DFT results

Crystal  System  Method  Remark  Result
cubic perovskite rubidium germanium iodide (110) deposited on cubic strontium chloride (110)  -  r²SCAN+rVV10  -  W_sep 0.24 J/m^2; shortest nearest-neighbour distance across the interface 3.21 Å; interface dipole 0.60 eV
Zr2Ga on GaSb(001)  -  r²SCAN with HSE06 band edges  this method failed its lab check  Φ_Bn 0.34 eV; Φ_Bp 0.20 eV
silicon (111) covered by zirconium diboride  -  r²SCAN with HSE06 band edges  this method failed its lab check  Φ_Bn 0.28 eV; Φ_Bp 0.84 eV
ruthenium aluminide (110) on tungsten trioxide (001)  -  r²SCAN+rVV10 with HSE06 band edges  -  Φ_Bn 0.09 eV
GaP₀.₀₆₂₅As₀.₉₃₇₅/GaP₀.₆₈₇₅As₀.₃₁₂₅ heterojunction, coherently strained to (001)-oriented GaAs₀.₅P₀.₅  -  HSE06 + spin-orbit coupling  -  conduction band offset E_c(second layer) − E_c(first layer) 0.137 eV; valence band offset E_v(first layer) − E_v(second layer) 0.352 eV; computed band gap of the first layer 1.472 eV; computed band gap of the second layer 1.961 eV
cubic YPd₃ (100) deposited on orthorhombic magnesium orthosilicate (101)  -  r²SCAN+rVV10  this method failed a lab check: work of separation  W_sep 1.83 J/m^2
tetragonal HfSiS (001) deposited on monoclinic InGa₃N₄ (010) [wurtzite (11-20)]  -  r²SCAN+rVV10  -  shortest nearest-neighbour distance across the interface 2.65 Å; interface dipole -0.36 eV
Pm-3n V3Sn(111) on R3m InSe(0001)  -  r²SCAN+rVV10  -  shortest nearest-neighbour distance across the interface 2.39 Å; interface dipole -1.21 eV
CoSi₂(001)/Si(001) interface containing a half-occupied Co plane, with Zr substituted for Co  0.84 × 10¹⁴ atoms per square centimeter  r2SCAN  another sort of site lies lower; an idealized interface; this method failed its lab check  ΔΦ_Bn (doped − undoped) -0.28 eV
TiN(001)/Si(001), H interstitial at the interface  1.35 × 10¹⁴ atoms per square centimeter  r2SCAN  an idealized interface; this method failed its lab check  ΔΦ_Bn (doped − undoped) -0.02 eV
In₀.₁₈₇₅Al₀.₂₅Ga₀.₅₆₂₅As/gallium arsenide heterojunction, coherently strained to (001)-oriented GaAs  -  HSE06 + spin-orbit coupling  -  conduction band offset E_c(second layer) − E_c(first layer) -0.061 eV; valence band offset E_v(first layer) − E_v(second layer) -0.064 eV; computed band gap of the first layer 1.429 eV; computed band gap of the second layer 1.304 eV
MoIr on N-terminated diamond(111)  -  r²SCAN with HSE06 band edges  this method failed its lab check  Φ_Bn 1.79 eV; Φ_Bp 3.51 eV
tetragonal copper indium diselenide (110)/orthorhombic barium zinc fluoride (010) heterojunction  -  r²SCAN+rVV10 with HSE06 band edges  -  valence band offset E_v(film) − E_v(substrate) 4.50 eV; conduction band offset E_c(film) − E_c(substrate) -1.92 eV
rhombohedral gallium oxide (0001) deposited on monolayer molybdenum diselenide  -  r²SCAN+rVV10  this method missed its lab check  electronic contribution to the film's out-of-plane dielectric constant 3.94
B2 NdZn (110) deposited on cubic lead selenide (110)  -  r²SCAN+rVV10  this method failed a lab check: work of separation  W_sep 1.56 J/m^2
c-BN (001) covered by MgAu  -  r²SCAN with HSE06 band edges  this method failed its lab check  Φ_Bn 2.48 eV; Φ_Bp 3.31 eV
trigonal zirconium disulfide (0001)/tetragonal copper gallium sulfide (101) heterojunction  -  r²SCAN+rVV10 with HSE06 band edges  -  valence band offset E_v(film) − E_v(substrate) -0.75 eV; conduction band offset E_c(film) − E_c(substrate) -1.26 eV
H_i at the TiC(111)/4H-SiC(0001̄) interface  3.05 × 10¹⁴ atoms per square centimeter  r2SCAN  a lone dopant may differ; an idealized interface; this method failed its lab check on Si and Ge  E(interstitial, bulk 4H-SiC) − E(main interface site) 1.89 eV; energy difference, interfacial interstitial minus principal interface site 0.00 eV; E(interstitial in TiC bulk) − E(main interface site) -0.16 eV
amorphous Hf₀.₈Al₀.₂O₁.₉ in contact with Si₃Ge  -  dielectric-dependent PBE0  a learned potential made the glass; this method failed its lab check  computed insulator band gap 6.390 eV
Pm-3n Nb3Sn(110) on R-3c InF3(10-14)  -  r²SCAN+rVV10 with HSE06 band edges  this method failed a lab check: a barrier's change between two metals on one substrate  Φ_Bn 0.75 eV; Φ_Bp 5.69 eV
amorphous silica in contact with Ge₇Sn  -  dielectric-dependent PBE0  a learned potential made the glass; this method failed its lab check  computed insulator band gap 9.830 eV
cubic barium telluride (100) deposited on monoclinic hafnium triselenide (001)  -  r²SCAN+rVV10  -  W_sep 0.31 J/m^2; shortest nearest-neighbour distance across the interface 3.64 Å; interface dipole -0.18 eV
marcasite-type osmium diantimonide (110)/cubic aluminum arsenide (110) heterojunction  -  r²SCAN+rVV10 with HSE06 band edges  -  valence band offset E_v(film) − E_v(substrate) 0.18 eV; conduction band offset E_c(film) − E_c(substrate) -0.92 eV
monolayer tungsten diselenide/titanium (0001)  -  r²SCAN+rVV10 with HSE06 band edges  this method failed a lab check: a barrier's change between two contacts, against spectra  Φ_Bn 0.747 eV; Φ_Bp 1.002 eV